Simulation summary

At the HSE06 ΔSCF on r2SCAN geometries level, a Ga atom (neighbours O at 1.85, 1.95, 2.05 and 2.07 Å; H at 1.55 Å; nearest metal Ga at 3.06 Å; 1.55 Å from the defect) at interstitial H (charge -1; as H on metal; nearest metals Ga at 1.5 Å, Zn at 2.6 Å, Ga at 3.0 Å, Ga at 3.0 Å and Ga at 3.1 Å) in non-crystalline In–Ga–Zn oxide with [In]:[Ga]:[Zn] = 1:3:2 (remark: not checked against measurements; a learned potential made the glass; usually not the lowest form at this charge; without the cell's charged background, about 0.2 eV higher per unit of positive charge) shows a core-level Ga 2p binding-energy shift (relative to its element's mean in the defect-free film) of -0.39 eV.

At the HSE06 ΔSCF on r2SCAN geometries level, a Ga atom (neighbours O at 1.83, 1.84, 1.85 and 1.88 Å; nearest metal In at 3.20 Å) in non-crystalline In–Ga–Zn oxide with [In]:[Ga]:[Zn] = 10:1:1 (melt-quench model no. 4, without defects) (remark: not checked against measurements; a learned potential made the glass) shows a core-level Ga 2p binding-energy shift (relative to its element's mean in the defect-free film) of 0.33 eV.

According to r2SCAN ΔSCF, a Ga atom (with a share of the trapped electrons; neighbours O at 1.84, 1.84 and 1.86 Å; nearest metal In at 2.57 Å; 3.54 Å from the defect) at interstitial H (charge -1; as a hydroxyl; nearest metals Zn at 2.6 Å, Zn at 2.7 Å, Zn at 2.8 Å, In at 2.9 Å and In at 3.3 Å) in amorphous InGaZnO4 (cooled at 270 K/ps) (remark: not checked against measurements; a learned potential made the glass; metals trap two of the electrons, and in HSE06 such forms are almost never as stable as charge +1; includes a lasting rearrangement of the glass; without the cell's charged background, about 0.2 eV higher per unit of positive charge) has a core-level Ga 2p binding-energy shift (relative to its element's mean in the defect-free film) of -0.71 eV.

At the r2SCAN ΔSCF on HSE06 geometries level, a Ga atom (bonded to 5 O at 1.88 to 1.96 Å; 5.2 Å into the amorphous InGa3Zn2O8 from the interface) in a stack of amorphous Al2O3 on amorphous InGa3Zn2O8 (remark: atoms' shifts narrowly missed their lab check; one small model of the interface) shows a core-level Ga 2p binding-energy shift (relative to the mean line inside the amorphous InGa3Zn2O8) of -0.15 eV.

According to r2SCAN ΔSCF, a Ga atom (with a share of the trapped electrons; neighbours O at 1.91, 2.03, 2.05 and 2.11 Å; nearest metal Ga at 2.41 Å; 4.09 Å from the defect) at interstitial H (charge -1; as a hydroxyl; nearest metals Ga at 2.5 Å, Ga at 2.6 Å, Ga at 2.6 Å, Ga at 2.7 Å and Ga at 3.0 Å) in Ga₂O₃ (amorphous) (remark: not checked against measurements; a learned potential made the glass; metals trap two of the electrons, and in HSE06 such forms are almost never as stable as charge +1; without the cell's charged background, about 0.2 eV higher per unit of positive charge) has a core-level Ga 2p binding-energy shift (relative to its element's mean in the defect-free film) of -0.38 eV.

According to PBEsol ΔSCF on HSE06 geometries, a Ga atom (bonded to 3 O at 1.88 to 1.94 Å and 1 N at 1.90 Å; bonded to the added N; at the interface) at an O vacancy with 2 N in place of 2 O beside it (charge 0; 1.1 Å into the amorphous InGaZn4O7 from the interface) in a stack of amorphous HfO2 on amorphous InGaZn4O7 (remark: atoms' shifts narrowly missed their lab check; one small model of the interface; includes a wider rearrangement of the stack) has a core-level Ga 2p binding-energy shift (relative to the mean line inside the amorphous InGaZn4O7 without the defect) of -0.52 eV, an initial-state part of the Ga 2p shift (relative to the mean line inside the amorphous InGaZn4O7 without the defect) of -0.26 eV and a final-state (screening) part of the Ga 2p shift (relative to the mean line inside the amorphous InGaZn4O7 without the defect) of -0.26 eV.

At the HSE06 ΔSCF on r2SCAN geometries level, P on Ga's site in wurtzite GaN (P63mc) (charge +2, atom: Ga with 4 N at 1.92 to 2.07 Å, 3.2 Å from the defect) (remark: such values missed their lab check, which had only other elements) shows a core-level Ga 2p binding-energy shift (relative to the perfect crystal) of 1.03 eV.

According to r2SCAN ΔSCF, a Ga atom (neighbours O at 1.80, 1.85, 1.88 and 1.89 Å; nearest metal In at 2.96 Å; 2.99 Å from the defect) at an O vacancy (charge +2; the missing O was bonded to 2 In and 1 Ga; nearest metals In at 2.4 Å, In at 2.5 Å, Ga at 3.0 Å, In at 3.2 Å and Ga at 3.4 Å) in amorphous In-Ga oxide (In:Ga = 3:1) (remark: not checked against measurements; a learned potential made the glass; without the cell's charged background, about 0.2 eV higher per unit of positive charge) has a core-level Ga 2p binding-energy shift (relative to its element's mean in the defect-free film) of 0.16 eV.

According to HSE06 ΔSCF on r2SCAN geometries, a Ga atom (with a share of the trapped electrons; neighbours O at 1.87, 1.91 and 1.97 Å; nearest metal Ga at 2.43 Å; 1.85 Å from the defect) at an O vacancy holding one H (charge -1; as H on metal; the missing O was bonded to 3 Ga; nearest metals Ga at 1.6 Å, Ga at 1.8 Å, Ga at 2.1 Å, Ga at 3.4 Å and Ga at 3.4 Å) in amorphous Ga-Zn oxide (Ga:Zn = 5:1) (remark: not checked against measurements; a learned potential made the glass; metals trap two of the electrons, and in HSE06 such forms are almost never as stable as charge +1; without the cell's charged background, about 0.2 eV higher per unit of positive charge) has a core-level Ga 2p binding-energy shift (relative to its element's mean in the defect-free film) of -0.62 eV.

At the PBEsol ΔSCF on r2SCAN geometries level, the N_Si–Ga_Si pair in diamond cubic silicon (charge 0, atom: Ga with 3 Si at 2.37 to 2.38 Å and 1 N at 2.93 Å, part of the defect) (remark: such values missed their lab check, which had only other elements; one k-point can split like atoms by about 0.3 eV) shows a core-level Ga 2p binding-energy shift (relative to Ga on Si's site at charge -1) of 1.09 eV.

According to HSE06 ΔSCF, a Ga atom (bonded to 4 O at 1.77 to 1.93 Å; 5.9 Å from the defect's centre; 2.2 Å into the amorphous InGaZnO4 from the interface) at C on O's site with added H (charge +3; 0.3 Å into the amorphous InGaZnO4 from the interface) in a stack of non-crystalline Al₂O₃ layer over a non-crystalline InGaZnO₄ underlayer (remark: atoms' shifts narrowly missed their lab check; one small model of the interface; includes a wider rearrangement of the stack; atoms move off their sites; a lower structure may be missing) has a core-level Ga 2p binding-energy shift (relative to the same atom without the defect) of 0.36 eV.

According to HSE06 ΔSCF on r2SCAN geometries, a Ga atom (neighbours O at 1.82, 1.91 and 1.95 Å; H at 1.57 Å; nearest metal Zn at 2.97 Å; 1.57 Å from the defect) at an O vacancy holding one H (charge -1; as H on metal; the missing O was bonded to 1 In, 1 Ga and 1 Zn; nearest metals Zn at 1.8 Å, In at 1.8 Å, In at 2.8 Å, In at 2.9 Å and Ga at 3.1 Å) in non-crystalline In–Ga–Zn oxide with [In]:[Ga]:[Zn] = 4:2:3 (remark: not checked against measurements; a learned potential made the glass; metals trap two of the electrons, and in HSE06 such forms are almost never as stable as charge +1; without the cell's charged background, about 0.2 eV higher per unit of positive charge) has a core-level Ga 2p binding-energy shift (relative to its element's mean in the defect-free film) of 0.06 eV.

At the PBEsol ΔSCF on HSE06 geometries level, a Ga atom (bonded to 4 N at 1.89 to 2.20 Å; 2.0 Å from the defect's centre; 3.2 Å into the GaN from the interface at the N face (000-1) of GaN) at interstitial H (charge +1; 5.2 Å into the GaN from the interface at the N face (000-1) of GaN) in a stack of SiO2 on the polar faces of GaN (remark: atoms' shifts narrowly missed their lab check; one small model of the interface) shows a core-level Ga 2p binding-energy shift (relative to the mean line inside the GaN without the defect) of 0.99 eV, an initial-state part of the Ga 2p shift (relative to the mean line inside the GaN without the defect) of 1.03 eV and a final-state (screening) part of the Ga 2p shift (relative to the mean line inside the GaN without the defect) of -0.04 eV.

According to r2SCAN ΔSCF, a Ga atom (neighbours O at 1.82, 1.90, 1.97 and 1.98 Å; H at 1.74 Å; nearest metal Ga at 2.79 Å; 1.74 Å from the defect) at interstitial H (charge -1; as H on metal; nearest metals Ga at 1.7 Å, In at 2.0 Å, Ga at 3.1 Å, Ga at 3.2 Å and Ga at 3.2 Å) in amorphous In-Ga-O with In:Ga = 1:5 (remark: not checked against measurements; a learned potential made the glass; usually not the lowest form at this charge; includes a lasting rearrangement of the glass; without the cell's charged background, about 0.2 eV higher per unit of positive charge) has a core-level Ga 2p binding-energy shift (relative to its element's mean in the defect-free film) of -0.52 eV.

At the HSE06 ΔSCF level, a Ga atom (bonded to 4 As at 2.48 to 2.49 Å; 9.1 Å into the In0.5Ga0.5As from the interface) in a stack of Al₂O₃ on (110) In₀.₅Ga₀.₅As (remark: atoms' shifts narrowly missed their lab check; one small model of the interface; the alloy is an ordered stand-in) shows a core-level Ga 2p binding-energy shift (relative to the mean line inside the In0.5Ga0.5As) of 0.01 eV.

According to r2SCAN ΔSCF, a Ga atom (neighbours O at 1.81, 1.84 and 1.84 Å; H at 1.65 Å; nearest metal Zn at 3.12 Å; 1.65 Å from the defect) at an O vacancy holding one H (charge -1; as H on metal; the missing O was bonded to 1 In, 1 Ga and 1 Zn; nearest metals Ga at 1.8 Å, Zn at 2.0 Å, In at 2.5 Å, Zn at 3.0 Å and Zn at 3.3 Å) in amorphous In-Ga-Zn oxide (In:Ga:Zn = 2:1:2) (remark: not checked against measurements; a learned potential made the glass; it may ionize in a larger cell; metals trap two of the electrons, and in HSE06 such forms are almost never as stable as charge +1; includes a lasting rearrangement of the glass; without the cell's charged background, about 0.2 eV higher per unit of positive charge) has a core-level Ga 2p binding-energy shift (relative to its element's mean in the defect-free film) of 0.12 eV.

At the PBEsol ΔSCF on HSE06 geometries level, a Ga atom (bonded to 4 P at 2.39 Å; 7.8 Å into the In0.5Ga0.5P from the interface) in a stack of coherent epitaxial film of In₀.₅Ga₀.₅P on the (001) surface of GaAs (remark: atoms' shifts narrowly missed their lab check; one small model of the interface; the alloy is an ordered stand-in; includes this model's interface dipole) shows a core-level Ga 2p binding-energy shift (relative to the mean line inside the GaAs) of 0.15 eV, an initial-state part of the Ga 2p shift (relative to the mean line inside the GaAs) of 0.05 eV and a final-state (screening) part of the Ga 2p shift (relative to the mean line inside the GaAs) of 0.10 eV.

At the HSE06 ΔSCF on r2SCAN geometries level, a metal with a share of the trapped electrons at an O vacancy holding one H (charge -1; with two electrons trapped on metals) in non-crystalline In–Ga–Zn oxide with [In]:[Ga]:[Zn] = 1:3:6 (remark: not checked against measurements; a learned potential made the glass; without the cell's charged background, about 0.2 eV higher per unit of positive charge; some sites may ionize in a larger cell; some sites aren't minima in HSE06; some sites include a lasting rearrangement of the glass; most sites are probably less stable than at charge +1) shows a core-level Ga 2p binding-energy shift (relative to its element's mean in the defect-free film, mean over 7 sites where that is Ga) of -0.53 eV, a core-level Ga 2p binding-energy shift (relative to its element's mean in the defect-free film, lowest of 7 sites where that is Ga) of -0.86 eV and a core-level Ga 2p binding-energy shift (relative to its element's mean in the defect-free film, highest of 7 sites where that is Ga) of -0.19 eV.

At the LAK ΔSCF on r2SCAN geometries level, the nearest metal to an H on metal at an O vacancy holding two H (charge +2) in amorphous In-Ga-O with In:Ga = 1:1 (remark: not checked against measurements; a learned potential made the glass; without the cell's charged background, about 0.2 eV higher per unit of positive charge; some sites aren't minima in HSE06) shows a core-level Ga 2p binding-energy shift (relative to its element's mean in the defect-free film, mean over 4 sites where that is Ga) of 0.32 eV, a core-level Ga 2p binding-energy shift (relative to its element's mean in the defect-free film, lowest of 4 sites where that is Ga) of 0.11 eV and a core-level Ga 2p binding-energy shift (relative to its element's mean in the defect-free film, highest of 4 sites where that is Ga) of 0.77 eV.

According to HSE06 ΔSCF on r2SCAN geometries, a Ga atom (neighbours O at 1.83, 1.89, 2.01 and 2.16 Å; H at 1.58 Å; nearest metal In at 2.90 Å; 1.58 Å from the defect) at an O vacancy holding one H (charge +1; as H on metal; the missing O was bonded to 1 Ga and 3 Zn; nearest metals Ga at 1.7 Å, Zn at 1.9 Å, Zn at 2.5 Å, Zn at 2.6 Å and Zn at 3.2 Å) in non-crystalline In–Ga–Zn oxide with [In]:[Ga]:[Zn] = 1:1:4 (remark: not checked against measurements; a learned potential made the glass; includes a lasting rearrangement of the glass; without the cell's charged background, about 0.2 eV higher per unit of positive charge) has a core-level Ga 2p binding-energy shift (relative to its element's mean in the defect-free film) of 0.21 eV.

According to HSE06 ΔSCF on r2SCAN geometries, a Ga atom (neighbours O at 1.83, 1.84 and 1.88 Å; H at 1.56 Å; nearest metal Ga at 2.96 Å; 1.56 Å from the defect) at interstitial H (charge -1; as H on metal; nearest metals Ga at 1.6 Å, Ga at 2.1 Å, Ga at 2.9 Å, Zn at 3.1 Å and Zn at 3.2 Å) in amorphous Ga-Zn-O with Ga:Zn = 2:1 (remark: not checked against measurements; a learned potential made the glass; usually not the lowest form at this charge; includes a lasting rearrangement of the glass; without the cell's charged background, about 0.2 eV higher per unit of positive charge) has a core-level Ga 2p binding-energy shift (relative to its element's mean in the defect-free film) of -0.47 eV.